First-principles data

[TPSS] SnGe2O6 (C2), -2.4% biaxial strain in the (001) plane: atomic volume = 15 A^3/atom
[PBEsol] cubic Mg1 Mn1 (Pm3̄m): atomic volume = 16 A^3/atom